| Crystal | Case | Functional | Remark | Bader charge of the attacked Mg [e] | Bader charge of the leaving O [e] |
|---|---|---|---|---|---|
| glassy MgSiO₃ | reaction Mg-O + NH3 → Mg-NH2 + H-O of one molecule with one Mg-O bond, at one 2.09 Å bond picked as typical, with the attacked Mg bonded to 5 O, and the leaving O to 1 Si and 3 Mg at angles of 91°, 95° and 104° to the bond, before the molecule comes | r²SCAN+rVV10 | a learned potential made the glass | 1.69 | -1.65 |